Simulation summary

Ni3In2Sb2 (space group Cm, monoclinic), Co_Ni center (next to 3 In, 2 Ni and 3 Sb), 6.67% Co substitution by GGA-PBE → DOS near EF (about ±0.4 eV) 0.511 states/eV per atom